First-principles data

crystal  symmetry  case  functional  result
orthorhombic LiFePO4  Cmcm, no. 63  copper replacing iron (Cu_Fe), 1/4 substitution  rMS-RPBEl  net μ_spin per cell 13 μB; largest atomic spin magnetic moment 3.776 μB
orthorhombic ZrTi2GeO8  Cmm2, no. 35  -  DFT (r2SCAN)  volume per atom 10.7 Å³ per atom
tetragonal FeCo3Ga2(1 1 0)  P4/mmm, no. 123  slab thickness = 8.0 Å  DFT-PBEsol  average nearest-neighbour interatomic distance 2.391 Å; distance between the top and bottom atomic planes of the slab 6.449 Å; shortest interatomic contact 2.337 Å
monoclinic TaMoS3Te  Pm, no. 6  neutral sulfur vacancy (V_S) (site 6 of 6), 24-atom cell, μi = μi(pure element)  rVV10  defect formation energy 3.06 eV